Compound; Space group; System; lab value; Theory; Remark; Result
NbVRu; I4mm, tetragonal; -; -; PBEsol; -; "average DOS within approximately ±0.2 eV of the Fermi level 0.848 states/eV per atom; average electron speed at the Fermi level 4.089 10⁵ m/s; VRH shear modulus G 86.09 GPa; VRH Young's modulus 230.8 GPa; second-order elastic constant C11 361.9 GPa; second-order elastic constant C12 196.4 GPa"
Mg3YAu4; P4/mmm; on the lattice of Mg3YPd4; -; LDA; -; average DOS within approximately ±0.2 eV of the Fermi level 0.402 states/eV per atom
Hf2ScN; P63/mmc; +1.2% uniaxial strain along [11-20]; -; LDA; -; average DOS within approximately ±0.2 eV of the Fermi level 1.031 states/eV per atom
Sr3PdAs4; Immm, orthorhombic; -; -; PBEsol; -; average DOS within approximately ±0.2 eV of the Fermi level 0.300 states/eV per atom
SrCuBiF; P4/nmm, tetragonal; -; -; HSEsol; -; average DOS within approximately ±0.2 eV of the Fermi level 0.175 states/eV per atom
AgAuIn2; Amm2, orthorhombic; cell parameters taken from AgZnIn2; -; r²SCAN; -; "average DOS within approximately ±0.2 eV of the Fermi level 0.330 states/eV per atom; orientationally averaged unscreened plasma frequency 8.084 eV; mean ρ0 × λ over crystal directions 9.627 10⁻¹⁶ Ω m²"
gupeiite (Fe3Si); -; uniaxial strain ε = -2.4% along [110]; unstrained Fe3Si (Cu2MnAl type, Fm-3m): ordered moment = 2.15 μB (for Fe, Fe II site); HSE06; -; "average DOS within approximately ±0.2 eV of the Fermi level 0.241 states/eV per atom; degree of spin polarisation around EF -1.80 %; highest spin moment of any atom 2.940 Bohr magnetons"
L10 VRh; -; -; -; LDA; -; "average DOS within approximately ±0.2 eV of the Fermi level 1.058 states/eV per atom; average electron speed at the Fermi level 4.570 10⁵ m/s"
HfGeS2; R-3m, rhombohedral; cell parameters taken from HfSnS2; -; LDA; -; "average DOS within approximately ±0.2 eV of the Fermi level 0.423 states/eV per atom; average electron speed at the Fermi level 6.785 10⁵ m/s"
ordered BaSn0.5Ge0.5; Amm2, orthorhombic; under biaxial strain of +2.25% in the (001) plane; -; optB88-vdW; -; "average DOS within approximately ±0.2 eV of the Fermi level 0.392 states/eV per atom; average electron speed at the Fermi level 3.388 10⁵ m/s; E_strained − E_unstrained 6.425 meV atom⁻¹; mean biaxial stress (tension positive) 1.254 GPa"
ScPt; Cmcm; -; -; r2SCAN+rVV10; -; "average DOS within approximately ±0.2 eV of the Fermi level 0.708 states/eV per atom; average electron speed at the Fermi level 4.145 10⁵ m/s"
SrFeF6; R-3, rhombohedral; -; -; AM05; doubtful: the average over energy may be far from the value at the Fermi level itself, and can even change the other way; average DOS within approximately ±0.2 eV of the Fermi level 0.978 states/eV per atom
Mn2Co3Al; Cmmm, orthorhombic; under biaxial strain of +1.5% in the (100) plane; -; HSE06; -; "average DOS within approximately ±0.2 eV of the Fermi level 0.417 states/eV per atom; degree of spin polarisation around EF -32.36 %; highest spin moment of any atom 3.934 Bohr magnetons; E_strained − E_unstrained 3.659 meV atom⁻¹; mean biaxial stress (tension positive) 2.493 GPa"
MnNi7; Fm-3m, cubic; under biaxial strain of -2.25% in the (001) plane; -; PBEsol+SOC; -; "average DOS within approximately ±0.2 eV of the Fermi level 1.256 states/eV per atom; highest spin moment of any atom 3.170 Bohr magnetons; magnitude of the largest atomic orbital magnetic moment 0.061 Bohr magnetons"
VTiSiGe3; C2, monoclinic; -; -; MS0; -; average DOS within approximately ±0.2 eV of the Fermi level 0.384 states/eV per atom
Ga3AlN3As; Pm, monoclinic; under biaxial strain of -2.4% in the (001) plane; -; PBEsol; -; "average DOS within approximately ±0.2 eV of the Fermi level 0.089 states/eV per atom; E_strained − E_unstrained 12.79 meV atom⁻¹; mean biaxial stress (tension positive) -6.114 GPa"
BaRh2GeAs; I4mm, tetragonal; under biaxial strain of +1.5% in the (001) plane; -; PBEsol; -; "average DOS within approximately ±0.2 eV of the Fermi level 0.519 states/eV per atom; E_strained − E_unstrained 4.543 meV atom⁻¹; mean biaxial stress (tension positive) 2.272 GPa"
InAlP2; Pmmn; -; -; optB86b-vdW; -; average DOS within approximately ±0.2 eV of the Fermi level 0.457 states/eV per atom
Sr2CuO3; Immm, orthorhombic; under biaxial strain of -2% in the (010) plane; -; LDA; -; "average DOS within approximately ±0.2 eV of the Fermi level 0.109 states/eV per atom; E_strained − E_unstrained 8.538 meV atom⁻¹; mean biaxial stress (tension positive) -5.199 GPa"
RuRh; P-6m2; -; -; LDA; -; "average DOS within approximately ±0.2 eV of the Fermi level 1.038 states/eV per atom; average electron speed at the Fermi level 4.833 10⁵ m/s"
Li3In; Fm-3m, cubic; at 3 GPa; -; r2SCAN+D3(BJ); -; "average DOS within approximately ±0.2 eV of the Fermi level 0.346 states/eV per atom; average electron speed at the Fermi level 9.434 10⁵ m/s"
RbSr2Ca3; P4/mmm, tetragonal; cell parameters taken from BaSr2Ca3; -; PBEsol; -; "average DOS within approximately ±0.2 eV of the Fermi level 1.140 states/eV per atom; intraband plasma frequency ωp (E ∥ c) 2.223 eV; mean ρ0 × λ over crystal directions 31.05 10⁻¹⁶ Ω m²; (ρλ)_c 35.63 10⁻¹⁶ Ω m²"
Pb4HgTeSe4; I4/m, tetragonal; -; -; PBEsol; -; "average DOS within approximately ±0.2 eV of the Fermi level 0.185 states/eV per atom; VRH shear modulus G 16.50 GPa; VRH Young's modulus 44.80 GPa; second-order elastic constant C11 85.41 GPa; second-order elastic constant C12 46.70 GPa; second-order elastic constant C13 21.55 GPa"
TiN; P-62m, hexagonal; -; -; LDA; -; average DOS within approximately ±0.2 eV of the Fermi level 0.840 states/eV per atom
TiAs; P-6m2, hexagonal; under biaxial strain of -3% in the (0001) plane; -; LDA; -; "average DOS within approximately ±0.2 eV of the Fermi level 1.199 states/eV per atom; average electron speed at the Fermi level 2.313 10⁵ m/s; degree of spin polarisation around EF -14.75 %; highest spin moment of any atom 0.456 Bohr magnetons; E_strained − E_unstrained 15.30 meV atom⁻¹; mean biaxial stress (tension positive) -4.603 GPa"
PtPdNi4; F-43m, cubic; cell parameters taken from MnPdNi4; -; r²SCAN; -; "average DOS within approximately ±0.2 eV of the Fermi level 1.446 states/eV per atom; degree of spin polarisation around EF -83.30 %; highest spin moment of any atom 0.794 Bohr magnetons"
ordered Sn0.5Ge0.5; P63mc, hexagonal; uniaxial strain ε = -0.5% along [0001]; -; HSE06; -; average DOS within approximately ±0.2 eV of the Fermi level 0.010 states/eV per atom
Cu5Sn; R32; -; -; mBEEF; -; average DOS within approximately ±0.2 eV of the Fermi level 0.275 states/eV per atom
MgTi2Sn; P4/mmm, tetragonal; -; -; revTPSS; -; "average DOS within approximately ±0.2 eV of the Fermi level 0.983 states/eV per atom; average electron speed at the Fermi level 3.041 10⁵ m/s"
Ti2Cd; I4/mmm, tetragonal; cell parameters taken from Ti2Zn; -; LDA+SOC; -; "average DOS within approximately ±0.2 eV of the Fermi level 1.070 states/eV per atom; average electron speed at the Fermi level 2.512 10⁵ m/s"
Mg2Pd3Sb; P-3m1, trigonal; -; -; r²SCAN; -; average DOS within approximately ±0.2 eV of the Fermi level 0.327 states/eV per atom
ZrNb3C2N2; P3m1, trigonal; -; -; HSE06; -; average DOS within approximately ±0.2 eV of the Fermi level 0.470 states/eV per atom